Formula, Symmetry, Case, Functional, Remark, Result
2H-MoSe2, P63/mmc, "La substituting for Mo, 25% La", HSE06+D3(BJ), -, computed gap between filled and empty levels 0.000 eV
TiAl2, Cmmm, "Zr substituting for Ti, 1 in 12", PBEsol, -, density of states within about 0.4 eV of the Fermi level 0.477 states/eV per atom
K2HfH6, P-62m, "Rb substituting for K, 1 in 12", r²SCAN+rVV10, doubtful: it includes the strain energy of another functional's geometry, substitution energy 0.2 eV
tetragonal CaMgLa2(110) slab, No. 99, t_film = 13.0 Å, BEEF-vdW, doubtful: it includes the strain energy of another functional's geometry, surface energy 0.7 J/m2
tetragonal MgSc5Ir4(110) slab, No. 123, t_film = 8.9 Å, PBEsol, -, work function 4.0 eV
Fe3Co2Pd, P4/mmm, -, PBEsol, -, lattice constant a 2.717 Å; lattice constant c 9.544 Å; density 9.236 g/cm³; mean distance to the nearest neighbour 2.455 Å; shortest distance between two atoms 2.398 Å
Zr2ZnAl, -, "(100)-oriented film, ~11 Å thick ({110} of the parent tetragonal lattice), outermost Al replaced by Tl", AM05, -, work function 3.4 eV
orthorhombic Mn6Co5Ga(010) slab, No. 65, t_film = 6.0 Å, r2SCAN, -, mean distance to the nearest neighbour 2.502 Å; distance between the film's outermost nuclei 4.133 Å; shortest distance between two atoms 2.481 Å
orthorhombic Ga2GeO5, No. 58, -, MS-B86bl, doubtful: it includes the strain energy of another functional's geometry, formation energy -1.7 eV/atom
scheelite-type SrMoO4, I41/a, "Ru substituting for Sr, 1 in 4", HISS, doubtful, computed widest gap near the Fermi level 3.761 eV
orthorhombic Mg3V2O8, No. 64, "Pt substitutional on vanadium (Pt_V), 1-in-4 replacement", r2SCAN, -, net spin moment of the cell 1 μB; largest spin moment on one atom 0.372 μB
monoclinic BaTa2O6, No. 12, -, HSE06, -, volume 16 Å³/atom
hexagonal Cu3Sn, No. 194, "Ge substitutional on Cu (GeCu), 1-in-18 replacement", r2SCAN, -, density of states within about 0.4 eV of the Fermi level 0.250 states/eV per atom
rhombohedral Mg5Ta3N8, No. 166, "neutral missing Mg atom (VMg) (site 1 of 3), 32-atom simulation cell, with respect to the elemental phases", HSE06, doubtful: it includes the strain energy of another functional's geometry, formation energy 3.2 eV
tetragonal ordered In0.25Ga0.75, No. 99, "Cd substitutional on In (CdIn), 1-in-8 replacement", r2SCAN, doubtful: it relaxed to a cell whose proportions differ from the given one's by over 8%, substitution energy -0.4 eV
Mg2HgO3, C2/m, -, LDA, doubtful: the gap is so narrow that the bands may be crossed or inverted, computed band gap 0.1 eV
Y2Pd3ZnSi4, P-4m2, "Ni substituting for Pd (5-fold site), 1 in 12", r2SCAN, -, substitution energy -0.2 eV
Nb5MoC6, P-62m, -, r2SCAN, -, density of states within about 0.4 eV of the Fermi level 0.686 states/eV per atom; shear modulus (Hill average) 116.5 GPa; Young's modulus (Hill average) 308.3 GPa; energy of mixing from MoC and NbC in the P-6m2 structure 10.61 meV/atom; Poisson's ratio (Hill average) 0.323; longitudinal speed of sound in a polycrystal 7.613 km/s
CeSn3S8, Pm-3m, -, HSE06, -, computed band gap 0.0 eV
Zr3TaSi2, Fmm2, "(110) surface, 9.0 Å film", PET-MAD-S 1.6 (machine-learned potential), -, surface energy 2.2 J/m2
monoclinic ordered AlAs0.375Sb0.625, No. 6, "neutral missing Al atom (VAl) (site 4 of 6), supercell of 64 atoms", HSE06, -, computed widest gap near the Fermi level 0.838 eV; net spin moment of the cell 1 μB; largest spin moment on one atom 0.326 μB
monoclinic ordered ZnSn0.5Si0.5O3, No. 5, "Bi substitutional on Sn (BiSn), 1-in-4 replacement", SCAN0, doubtful, computed widest gap near the Fermi level 2.287 eV
La4YSn3, I4/mcm, "(101) surface, 5.6 Å film", PBEsol, -, density of states within about 0.2 eV of the Fermi level 1.189 states/eV per atom
PtNiO2, -, "(11-20)-oriented film, thickness ≈ 7 Å, indices referred to the ordered cell, Co substituted for the outermost Ni", PBEsol, -, work function 4.7 eV
monoclinic Ge2Bi3SbTe8, No. 6, -, r²SCAN+rVV10, -, volume 32 Å³/atom
monoclinic ordered Hf0.5Zr0.5SSe, No. 10, "P substitutional on Se (PSe) (next to 3 Zr), 1-in-8 replacement", PBEsol, doubtful: it includes the strain energy of another functional's geometry, substitution energy 1.9 eV
tetragonal LaAu2ZnGa, No. 119, "Ni substitutional on Au (NiAu), 1-in-10 replacement", r2SCAN, -, substitution energy 0.5 eV
monoclinic Li3CeBi2, No. 12, -, TM, -, density of states within about 0.4 eV of the Fermi level 0.416 states/eV per atom; spin polarisation near the Fermi level 84.07 %; largest spin moment on one atom 0.983 μB
tetragonal RhAl4Ge, No. 141, -, LDA, -, computed band gap 0.0 eV
cubic ZrNiCuAl, No. 216, -, r2SCAN, -, lattice constant a 6.139 Å; density 6.902 g/cm³; mean distance to the nearest neighbour 2.658 Å; shortest distance between two atoms 2.658 Å
trigonal FeCoNi2, No. 164, -, r2SCAN, -, density of states within about 0.2 eV of the Fermi level 0.894 states/eV per atom; mean Fermi velocity 3.339 10⁵ m/s; spin polarisation near the Fermi level -69.52 %; largest spin moment on one atom 2.890 μB
cubic MgYPt2, No. 225, -, PBEsol, -, lowest optical phonon at the zone centre (negative if imaginary) 70.72 cm⁻¹